First-principles data

α-cristobalite SiO2 (101) with silanol number αOH = 4.9 nm⁻² (single silanols), O atom (in C7H12HfNO2; bonded to O and Hf) of the adsorbed product of the step O-Hf(C5H5)(NMe2)2* + H2O2 → O-Hf(C5H5)(NMe2)(OOH)* + HNMe2 (earlier: HfCp(NMe2)3 binds at O-H and loses NMe2 as HNMe2), adsorbed at a surface density of 0.61 × 10¹⁴ per cm² by r2SCAN ΔSCF on r2SCAN+rVV10 geometries (remark: its lab check passed, but had no case like this; the product may have lower forms) -> O 1s initial-state shift vs. the substrate line 0.66 eV